First-principles data

Task: estimate the PET-MAD-S 1.6 (machine-learned potential) result for a palladium-on-iridium substitution (site 4 of 4) in triclinic Ni2Ir8V [P-1] (substitution level 1/24).
Answer: substitution energy 0.48 eV

Q: What does vdW-DF give for a neutral Ba vacancy in BaAl2O4 [Ama2] (42-atom cell)?
A: The total spin magnetic moment of the cell is 2 μB and the maximum site-projected spin moment is 0.287 μB.

Q: What does r2SCAN+D3(BJ) give for the (10-10) hexagonal ZnPdY surface [P-62m] (film 12.5 angstroms in thickness)?
A: The work function is 3.22 eV.

Task: estimate the HISS result for the (110) orthorhombic NiMo2W3 surface [Amm2] (film 7.8 angstroms in thickness).
Answer: computed energy band gap 0.00 eV

Task: estimate the DFT (r2SCAN) result for orthorhombic BiMg2Rb2As [Imma].
Answer: enthalpy of formation -0.71 eV atom⁻¹

Q: What does PET-OMat-S (machine-learned potential) give for a neutral aluminum monovacancy (site 2 of 2) in tetragonal Al3ZrSc12 [P4/mmm] (32-atom cell, chemical potentials of the pure elements)?
A: The energy of formation is 2.96 eV.

Q: What does DFT (r2SCAN) give for a carbon-on-oxygen substitution (next to 2 Zr) in K2NiF4-type ZrBa2O4 (substitution level 1/20)?
A: The total spin magnetic moment of the cell is 2 μB.

Q: What does DFT (r2SCAN) give for a neutral tantalum monovacancy in a sheet of MoTa2S5Se (36-atom cell, chemical potentials of the pure elements)?
A: The energy of formation is 6.43 eV.